We ran r2SCAN+U+rVV10 on NaFe(CO3)(SeO3) in R3 and found that its crystallographic density D_x is 3.87 g/cc and its energy relative to competing phases is 56 meV atom⁻¹. When β-GaS in P63/mmc is calculated with r2SCAN+rVV10, the crystallographic density D_x is 3.93 g/cc, the energy relative to competing phases is -91 meV atom⁻¹ and the cohesive energy is 3.83 eV per atom. In the lab, it shows a density of 3.86 g/cm³ (hexagonal (lamellar)). When AlB2-type MgB2 in P6/mmm is calculated with GGA-PBEsol, the crystallographic density D_x is 2.68 g/cc, the energy relative to competing phases is -15 meV atom⁻¹ and the DOS(E_F) is 0.23 per eV per atom. Measurements on MgB2 (P6/mmm) find a density of 2.57 g/cm³. When Ca2GaTaO6 in P21/c is calculated with r²SCAN, the crystallographic density D_x is 6.18 g/cc, the energy relative to competing phases is -18 meV atom⁻¹ and the cohesive energy is 6.25 eV per atom. We ran r²SCAN on Ti8IrTaO20 in I-4, No. 82 and found that its crystallographic density D_x is 5.12 g/cc, its energy relative to competing phases is 52 meV atom⁻¹ and its cohesive energy is 6.69 eV per atom. When KNdCl4 in I41/amd is calculated with r2SCAN+rVV10, the crystallographic density D_x is 3.27 g/cc. We ran r²SCAN on SrMg2I6 in P-31m, No. 162 and found that its crystallographic density D_x is 4.26 g/cc, its energy relative to competing phases is 42 meV atom⁻¹ and its cohesive energy is 2.85 eV per atom. We ran r²SCAN on Ca2PN3 in Cmc21 and found that its crystallographic density D_x is 3.08 g/cc and its cohesive energy is 4.88 eV per atom. We ran r²SCAN on LiY4AlSi2 in C2/m, No. 12 and found that its crystallographic density D_x is 3.87 g/cc, its energy relative to competing phases is 91 meV atom⁻¹, its cohesive energy is 4.42 eV per atom and its DOS(E_F) is 0.40 per eV per atom. When pyrochlore scandium digermanate is calculated with r²SCAN, the crystallographic density D_x is 5.19 g/cc, the energy relative to competing phases is -10 meV atom⁻¹ and the cohesive energy is 5.99 eV per atom. We ran r²SCAN on SrLa2Al2TiO9 in P3c1 and found that its crystallographic density D_x is 6.02 g/cc, its energy relative to competing phases is 7 meV atom⁻¹ and its cohesive energy is 6.70 eV per atom. We ran HSE06 on ordered BaSr1.5Ca0.5SiO5 in Pmc2_1, No. 26 and found that its crystallographic density D_x is 5.02 g/cc and its energy relative to competing phases is 36 meV atom⁻¹. We ran r²SCAN on ordered Hf0.5Zr0.5Ir in Cmcm, No. 63 and found that its crystallographic density D_x is 15.05 g/cc, its cohesive energy is 7.61 eV per atom and its DOS(E_F) is 0.322 per eV per atom. We ran r²SCAN on Li2BaRuSi in P4/nmm and found that its crystallographic density D_x is 3.74 g/cc, its energy relative to competing phases is 50 meV atom⁻¹, its cohesive energy is 3.56 eV per atom and its DOS(E_F) is 0.67 per eV per atom. We ran r²SCAN on CdIn2GeN4 in I-42m, No. 121 and found that its crystallographic density D_x is 6.83 g/cc, its energy relative to competing phases is 13 meV atom⁻¹ and its cohesive energy is 3.70 eV per atom. When Bi2O2(SO4) in C2/c, No. 15 is calculated with r²SCAN, the crystallographic density D_x is 7.68 g/cc, the energy relative to competing phases is -44 meV atom⁻¹ and the cohesive energy is 4.21 eV per atom. We ran r²SCAN on TaRe in Pm-3m, No. 221 and found that its crystallographic density D_x is 18.84 g/cc, its cohesive energy is 8.26 eV per atom and its DOS(E_F) is 0.207 per eV per atom. When SrLaCoCuGe2N2 in Pmm2 is calculated with GGA-PBEsol, the crystallographic density D_x is 6.82 g/cc and the DOS(E_F) is 0.42 per eV per atom. We ran r2SCAN+rVV10 on Al14Sb17 in R3m and found that its crystallographic density D_x is 4.39 g/cc, its energy relative to competing phases is 39 meV atom⁻¹ and its cohesive energy is 3.40 eV per atom. We ran r2SCAN+U on double perovskite LiBa2OsO6 and found that its crystallographic density D_x is 7.09 g/cc and its energy relative to competing phases is -58 meV atom⁻¹. When MgHfIr2 in Fm-3m, No. 225 is calculated with r²SCAN, the crystallographic density D_x is 15.25 g/cc, the energy relative to competing phases is -87 meV atom⁻¹, the cohesive energy is 6.49 eV per atom and the DOS(E_F) is 0.05 per eV per atom. When ZnCrP2S6 in P2_1, No. 4 is calculated with r2SCAN+rVV10, the crystallographic density D_x is 3.10 g/cc and the cohesive energy is 3.64 eV per atom. We ran GGA-PBEsol on Ti4Pt2C2N in P-3m1, No. 164 and found that its crystallographic density D_x is 9.82 g/cc, its energy relative to competing phases is 95 meV atom⁻¹ and its DOS(E_F) is 0.56 per eV per atom. When SnGe6Si in I-42m is calculated with r2SCAN+rVV10, the crystallographic density D_x is 5.14 g/cc, the energy relative to competing phases is 26 meV atom⁻¹ and the cohesive energy is 4.05 eV per atom.